Zn2HgBeS4 (R3m) / PET-OMAD-S (machine-learned potential) (remark: without LO-TO splitting) / highest-frequency Γ mode without LO–TO splitting: 593 cm^-1
Fe6MnGe6 (Immm) / PBEsol+DMFT / calculated VBM–CBM gap: 0.00 eV
PbCdLi2O4 (Imma), ordered, space group Imma, 62% unlike pairs / SevenNet-l3i5 (machine-learned potential) / volume: 11.9 Å3/atom
TaLuMg2O6 (R3) / r2SCAN meta-GGA (remark: doubtful) / CBM effective mass: 2.05 m_0
rhombohedral S (R-3) / GW (G0W0 from PBEsol) / E_onset (α = 10 μm⁻¹): 4.667 eV / R(589 nm): 15.84 % / real refractive index (589 nm): 2.322 / optical extinction coefficient at a wavelength of 589 nm: 0.000 / real refractive index (193 nm): 2.307 / optical extinction coefficient at a wavelength of 193 nm: 1.458 [expt.: S (Fddd): refractive index 2.038 (native sulphur)]
N (R-3c), at 0.5 GPa / rev-vdW-DF2 (remark: doubtful: the pseudopotential, basis or grid may have caused an error) / volume: 18.5 Å3/atom
Pd8Y3La3 (R3) / r2SCAN meta-GGA / cell length a: 13.57 Å / c: 5.810 Å / mass per unit volume: 8.249 g/cm^3 / mean nearest-neighbour (NN) spacing: 2.854 Å
C10H8N2O2Te (P-1) / SevenNet-l3i5+D3(BJ) (machine-learned potential) (remark: doubtful: it relaxed to a cell whose proportions differ from the given one's by over 8%) / bulk modulus K: 15 GPa
PtSnHfTe6 (Cm) / DFT (PBEsol) / density of states within about 0.2 eV of the Fermi energy: 0.322 states/eV per atom
AlIn (Fdd2) / WC / density of states within about 0.4 eV of the Fermi energy: 0.455 states/eV per atom
GaSn4S8 (F-43m) / r2SCAN meta-GGA / volume: 23.7 Å3/atom
PtPdLaGe2 (I-4m2) / MACE-MPA-0 (machine-learned potential) / lowest optical phonon frequency at Γ (imaginary shown as negative): 38.13 cm^-1
NbTaZr (P3m1), (0001) plane strained biaxially by -3.6% / SevenNet-0 (machine-learned potential) / ΔE vs. the undeformed cell: 26.87 meV per atom / average in-plane stress (tensile positive): -7.100 GPa
Zr2PtPd (P21/m) / MACE-MPA-0 (machine-learned potential) (remark: without LO-TO splitting) / highest-frequency Γ mode without LO–TO splitting: 175 cm^-1
MoPt2SnSe8 (P2/m) / vdW-DF3-opt2 (remark: doubtful: it includes the strain energy of another functional's geometry) / formation enthalpy: -0.30 eV per atom
SrCaMn8As4 (P2/m) / MACE-MPA-0 (machine-learned potential) / formation enthalpy: -0.40 eV per atom